Calculated properties

At the ωB97M-V/SMD//B3LYP-D4 with 12 explicit outer waters plus a DLPNO-CCSD(T) correction found without them level, the acid dissociation [NbO(H3SiO4)(OH)2(H2O)2] ⇌ [NbO(H3SiO4)(OH)3(H2O)]⁻ + H⁺ in water (ligand, in any protonation state: silicate) (remark: the same calculation in ωB97M-V/SMD missed its lab check; the method's mean absolute error on like measurements is 1.9 log units) shows a pKa at 25 °C of 7.8.

At the r2SCAN-D4/SMD//B3LYP-D4 with 12 explicit outer waters level, the aqueous equilibrium [ZrF2(OH)2(H2O)2] ⇌ [ZrF2(OH)3(H2O)]⁻ + H⁺ (remark: the same calculation in ωB97M-V/SMD missed its lab check; the method's mean absolute error on like measurements is 2.6 log units) shows a pKa at 25 °C of 4.5.

According to PBE0-D3(BJ)/SMD//B3LYP-D4 with no outer waters and a literature proton hydration energy, the formation of [Fe(OH)4]²⁻(aq) and H⁺(aq) from [Fe(OH)3(H2O)]⁻(aq) (remark: the same calculation in ωB97M-V/SMD missed its lab check; the method's mean absolute error on like measurements is 4.1 log units) has a pKa at 25 °C of 18.6.

According to r2SCAN-D4/SMD//B3LYP-D4 with 12 explicit outer waters, the formation of [MoO3(C3H2O4)(H2O)]²⁻(aq) and H⁺(aq) from [MoO2(C3H2O4)(OH)(H2O)]⁻(aq) (ligand, in any protonation state: malonate) (remark: the same calculation in ωB97M-V/SMD missed its lab check; the method's mean absolute error on like measurements is 2.6 log units) has a pKa at 25 °C of -0.8.